Calculated properties

compound, system, theory, remark, mass-weighted displacement ΔQ between the charge states (+2/+1) [amu^½ Å], largest displacement of an atom between the charge states (+2/+1) [Å]
monoclinic HfO2, "Ir_Hf defect, total spin moment of 3 μB in the +2 charge state and 2 μB in the +1 charge state, with a metastable structure in the +1 charge state", HISS, the spin is unsure, 1.98, 0.15